r²SCAN+rVV10 predicts that the band of the free N-H stretch of hydrogen-bonded NH2 bonded to Hf and Si (one mode per cell) at the reacting site after the step N-H* + Hf(OMe)4 → N-Hf(OMe)3* + MeOH on β-Si3N4(0001) functionalized with NH2 at 6.0/nm² and NH at 6.0/nm² (1.5 nm² per periodic cell) (remark: not checked against measurements; the product may have lower forms) has an out-of-plane IR intensity per cell of 0.1 km/mol.

harmonic transition-state theory on optB88-vdW//rev-vdW-DF2 predicts that the reaction SiCl2I2* → SiCl2I* + I* on Si-terminated NbSi2(10-12) (remark: the same calculation in rev-vdW-DF2 missed its lab check on barriers; the saddle is mainly another motion than the bond's breaking) has a log10 of the forward rate coefficient in s⁻¹ at 200 °C of 10.6, a log10 of the forward rate coefficient in s⁻¹ at 300 °C of 10.9, a log10 of the forward rate coefficient in s⁻¹ at 400 °C of 11.2, a log10 of the reverse reaction rate per site in s⁻¹ at unit coverages and 300 °C of -2.9 and a log10 of the fraction of gas-phase collisions with the surface that lead to reaction at 300 °C of -0.4.

r2SCAN gives N on O's site in amorphous Ga-Zn oxide (Ga:Zn = 2:1) (at an O site originally bonded to Ga at 1.81 Å, Ga at 1.88 Å, Zn at 1.99 Å, Fermi level at the conduction band minimum, against ½N2 and ½O2) (remark: a learned potential made the glass; not checked against measurements, and a related check on crystals missed; a single hole may be bound too weakly; one site in one model) an energy of formation for charge state 0 of 4.37 eV.

transition-state theory on optB88-vdW//r²SCAN+rVV10 gives the reaction [C4H9O3P]H* + RuCp2 → [C4H9O3P]Ru(C5H5)* + CpH (RuCp2 = bis(cyclopentadienyl)ruthenium) at a full inhibitor layer of butylphosphonic acid (bound by BuPO3H2 + OH* → PC4H10O3* + H2O; 3.4 per nm²) on amorphous SiO2 with 4.1 OH/nm² (cell footprint 1.45 nm², gas pressure set to 10 Pa) (remark: not checked against measurements; one patch of a glass that a learned potential made; the slab has a lower form; with estimated vibrations) a log10 of the net rate per site in s⁻¹ at 150 °C, ignoring competing reactions of -19.7, a log10 of the net rate per site in s⁻¹ at 250 °C, ignoring competing reactions of -16.0 and a log10 of the net rate per site in s⁻¹ at 350 °C, ignoring competing reactions of -13.6.

LDA predicts that wurtzite ZnO doped with 33.3% Sr on the cation sites (0 GPa, Zn32Sr16O48 quasirandom supercell, single configuration, one polar domain) (remark: not checked against measurements; linear only in small strains) has a piezoelectric stress constant e33 of 1.30 C/m2, a piezoelectric stress constant e31 of -1.14 C/m2, a piezoelectric stress constant e15 of -0.67 C/m2 and a substrate-clamped piezoelectric coefficient (e31,f) of -2.00 C/m2.

r²SCAN+rVV10 predicts that an antipolar Pbca ZrO2 (010) slab in vacuum (6 cation layers) (Miller indices referred to a 10.1 × 5.3 × 5.1 Å cell, 5 H2O adsorbed per 51 Å² surface cell on each side) (remark: the same calculation in HSE06 missed its lab check; some molecules are loosely bound and turn easily; sensitive to the arrangement of H; the k-mesh can miss a band edge) has an IP (bulk VBM, average of both sides) of 6.63 eV.

r²SCAN+rVV10 on rescaled rev-vdW-DF2 geometries predicts that one tungsten atom incorporated on the aluminum sublattice of NiAl at 2.1 Å below the Al/Ni-terminated (110) face (remark: the same calculation in rev-vdW-DF2 missed its lab check on pure metals) has a substitution energy of W for Al relative to bulk W and bulk Al of 2.16 eV and an E_seg (vs. equivalent site 4.2 Å deep, negative when this site is preferred) of -0.44 eV.

ωB97M-V//ωB97X-D3(BJ) gives the gas-phase oxidative addition IrCp + H2 → IrH2Cp (remark: this method missed its lab check on transition metals' reaction enthalpies; strong spin-orbit coupling is left out) a ΔHr(T = 298 K) of -256.9 kJ mol⁻¹, a Gibbs free energy change for the reaction at 100 °C and 1 bar of -205.5 kJ mol⁻¹, a Gibbs free energy change for the reaction at 200 °C and 1 bar of -191.7 kJ mol⁻¹, a Gibbs free energy change for the reaction at 300 °C and 1 bar of -177.8 kJ mol⁻¹ and a Gibbs free energy change for the reaction at 400 °C and 1 bar of -163.8 kJ mol⁻¹.

HSE06-D3(BJ)//r²SCAN+rVV10 predicts that the reaction AlCl3(PMe3)* + 3 H* (on O) → Al vacancy holding 3 H + AlCl3(PMe3)(g) at a top Al atom (originally bonded to 3 O) on adsorbate-free amorphous Al2O3 (1.11 nm² slab cell) (remark: not checked against measurements; a state may be metastable; one patch of a glass that a learned potential made) has a desorption energy of the etching product of 2.47 eV.

r²SCAN+rVV10 with HSE06 band edges gives Ba_W in 2H-WSe2 (remark: not converged with the cell's size) an ε(0/−) − Ev of 0.47 eV and an Ec − ε(0/−) of 1.04 eV.

HSE06 on r²SCAN geometries predicts that an O atom (neighbours Zn at 1.97 Å (which has 4 O), Zn at 1.99 Å (4 O), In at 2.16 Å (6 O), In at 2.24 Å (6 O); H at 2.16 Å; 2.16 Å from the defect) at interstitial H (charge 0; as H on metal; nearest metals Zn at 1.8 Å, Ga at 2.6 Å, Zn at 2.8 Å, In at 2.8 Å and In at 3.1 Å) in In-Ga-Zn oxide (amorphous, 4:2:3 metal atomic ratio) (remark: a learned potential made the glass; the structure isn't a minimum in HSE06; this form is never the stable one in HSE06) has an A_iso(¹⁷O) of -68.0 MHz, a ¹⁷O hyperfine principal value (smallest in magnitude) of -43.0 MHz, an intermediate-magnitude ¹⁷O A-tensor principal component of -43.0 MHz and a principal ¹⁷O hyperfine coupling constant of largest magnitude of -118 MHz.

scalar-relativistic r²SCAN predicts that the isolated neutral Rh–Tl diatomic system (lowest-lying state found, taken as positive with the positive pole at Tl) has a dipole moment μ at an interatomic distance of 0.9 Å of 1.58 D, a dipole moment μ at an interatomic distance of 1 Å of -1.12 D, a dipole moment μ at an interatomic distance of 1.1 Å of -1.16 D, a dipole moment μ at an interatomic distance of 1.2 Å of -0.83 D, a dipole moment μ at an interatomic distance of 1.3 Å of 0.89 D and a dipole moment μ at an interatomic distance of 1.4 Å of 0.68 D.

harmonic transition-state theory on r²SCAN+rVV10//rev-vdW-DF2 gives the reaction Al(EtCp)Cl2* → AlCl2* + (EtCp)* on Al/Co-terminated CoAl(110) (remark: the same calculation in rev-vdW-DF2 missed its lab check on barriers; the energy of spin polarization is rev-vdW-DF2's; the program warned about an electronic state; the slab's lower magnetic state isn't used) a log10 of the forward rate coefficient in s⁻¹ at 200 °C of 6.1, a log10 of the forward rate coefficient in s⁻¹ at 300 °C of 7.4, a log10 of the forward rate coefficient in s⁻¹ at 400 °C of 8.3, a log10 of the reverse reaction rate per site in s⁻¹ at unit coverages and 300 °C of 9.6 and a log10 of the fraction of gas-phase collisions with the surface that lead to reaction at 300 °C of 0.0.

r²SCAN+rVV10 gives a wurtzite AlN(0001) capacitor with shorted IrAl(110) electrodes (single-domain ferroelectric 8 cation planes thick, misfit taken up by straining CsCl-type IrAl, abrupt interfaces, P directed from plane 1 toward the opposite interface) (remark: not checked against measurements; the electrode is strained by up to 5.8%) an average cation charge from Bader analysis in cation layer 7 of 2.40 e and an average cation charge from Bader analysis in cation layer 8 of 2.27 e.

r²SCAN+rVV10 gives an O vacancy near the interface of SiO2 on the ±c polar faces of 4H-SiC (5.2 Å into the amorphous SiO2 from interface 1, the Si face, (0001), of 4H-SiC against SiO2, total charge 0, reaction: Si-Si + H2O → Si-OH + H-Si) (remark: one path at one site in one model; not checked against measurements) an initial-state energy, EIS, with the lone neutral site and H2O in the gas phase as the energy zero of -0.34 eV, a transition-state energy relative to the isolated neutral site and gas-phase H2O of 0.90 eV and a final-state energy, EFS, with the bare neutral site and H2O in the gas phase as the energy zero of -2.29 eV.

PBEsol on r²SCAN geometries predicts that an extra In atom in borosilicate glass with four B to 15 Si (Fermi level at mid-gap) (remark: not checked against measurements; the glass is a bond-switching model) has a lowest-energy charge state of 1 e.

r²SCAN + one-dimensional multiphonon theory with HSE06 coupling gives Si on P's site in zinc-blende InP (F-43m) (net spin 1 μB at charge 0 and 0 μB at charge -1) (remark: depends on the cell's size; from an extrapolated curve; near or past the s-wave limit, so it only shows fast capture; such values missed their lab check badly, and real capture can be far faster) a σp (direct multiphonon, 300 K, q = -1) of 3.1e-13 cm².

RPBE on r²SCAN geometries predicts that B substituting for Si at the (0001) stacking fault in TaSi2 (P6222) (rigid-body shift (1/6)[2-1-10]) (remark: not checked against measurements) has a segregation energy at the site closest to the fault plane (negative = bound) of 0.120 eV and an E_seg at the most stable site near the fault, negative for binding of -0.007 eV.

optB88-vdW//rev-vdW-DF2 predicts that Ni(CH2CHCH2)2 adsorbed on Ni-terminated δ-Ni2Si(100) (axes b < a < c) (remark: the same calculation in rev-vdW-DF2 missed its lab check) has an Ead (negative = bound) of -2.72 eV and a formation energy relative to Ni(s), CH4(g) and H2(g) of 4.55 eV.

rev-vdW-DF2 predicts that the reaction Ti(N(CH3)2)(Cp)* → Ti(Cp)* + N(CH3)2* on Si-terminated C49-TiSi2(021) (axes a < c < b) (remark: this method missed its lab check; no saddle was found on the path) has an energy of the highest point on the proposed path relative to the adsorbed reactant of 0.20 eV.

ωB97M-V/C-PCM//B3LYP-D4 gives the aqueous cleavage of the Si-O bond of Si(OH)3-OCH3 (a cluster model of deposited SiO2) by HF2⁻ (3 further explicit waters, etchant at 1 mol/L, associative path) (remark: this method missed its lab check) a Gibbs free energy barrier at 25 °C (largest rise from the reactants or any preceding minimum) of 57.0 kJ mol⁻¹ and a log10 of the per-bond transition state theory rate in s⁻¹ at 25 °C in 1 M etchant of 2.8.

r²SCAN+rVV10//rev-vdW-DF2 predicts that Al(N(CH3)2)2(iPr-amd) adsorbed on Al-terminated θ-CuAl2(001) (iPr-amd: N,N'-diisopropylacetamidinate) (remark: the same calculation in rev-vdW-DF2 missed its lab check on binding energies) has an adsorption Gibbs free energy ΔG_ads(T, p) at T = 200 °C and p = 10 Pa, harmonic approximation of -0.57 eV, an adsorption Gibbs free energy ΔG_ads(T, p) at T = 300 °C and p = 10 Pa, harmonic approximation of -0.20 eV and an adsorption Gibbs free energy ΔG_ads(T, p) at T = 400 °C and p = 10 Pa, harmonic approximation of 0.17 eV.

LAK with a full core hole on r²SCAN geometries predicts that an O atom (neighbours Ga at 1.88 Å (which has 4 O), Zn at 1.96 Å (4 O), In at 2.40 Å (6 O), In at 2.41 Å (6 O)) in low-density non-crystalline InGaZnO4 (mass density 5.53 g/cm³) (quenched structure 3, no defects, broadening of 1 eV, energy axis shifted so the ZnO peak matches experiment) (remark: not checked against measurements; a learned potential made the glass) has an absolute height of the 1st of 2 peaks in the oxygen K-edge absorption spectrum of 1.00 Mb and a σ_abs at O K-edge peak 2 of 2 of 0.75 Mb.

HSE06+rVV10 on r²SCAN+rVV10 geometries gives Ag single atom on suspended monolayer h-BN containing a four-atom vacancy cluster (N + 3 nearest neighbours) (remark: the same calculation in r2SCAN+rVV10 missed its lab check) an adsorption energy at the most stable site, relative to the isolated atom (positive = bound) of 3.87 eV, a transition-state energy for penetration relative to the free atom of -3.82 eV, an energy of the most strongly bound site measured from the adatom state on the pristine sheet of -3.69 eV and a transition-state energy of through-layer migration, adatom on the pristine layer as reference of -3.64 eV.